Simulation summary

Within optB88-vdW//rev-vdW-DF2, HCHO adsorbed on Si-terminated ZrSi2(021) (axes c < a < b) (remark: the same calculation in rev-vdW-DF2 missed its lab check on binding energies) is found to have a harmonic Gibbs free energy of adsorption at 10 Pa and 200 °C of -0.62 eV, a harmonic Gibbs free energy of adsorption at 10 Pa and 300 °C of -0.36 eV and a harmonic Gibbs free energy of adsorption at 10 Pa and 400 °C of -0.11 eV. carbon (C) (space group Fd-3m) (under [111] uniaxial compressive stress) was studied in r2SCAN, where its elastic strain energy per atom under a compressive strain of 29% equals 2999.8 meV atom⁻¹ and its elastic strain energy per atom under a compressive strain of 30% equals 3207.9 meV atom⁻¹.